DFT results

Task: estimate the PBEsol on HSE06 geometries result for W incorporated on the Hf sublattice (WHf) in hafnium(IV) oxide in Pca2₁ (charge 0, spin 1, about C1 symmetry, nucleus: W with 7 O at 2.04 to 2.25 Å, part of the defect and with the most spin) (remark: transition-metal guests' couplings missed their lab check; the electron may be partly the host's own; the orbital term is left out, and may be large; the isotropic part lacks core polarization).
Answer: axial part b of the tungsten-183 hyperfine interaction (A∥ = a_iso + 2b) 8.75 MHz